Compound & Space group & Method & Volume per atom [Å³ per atom] \\
\hline
tetragonal AlGa$_2$In$_3$Sb$_6$ & P$\bar{4}$m2 & DFT (PBEsol) & 31.7 \\
trigonal AuSbAs & P3m1 & hybrid DFT (HSE06) & 21.9 \\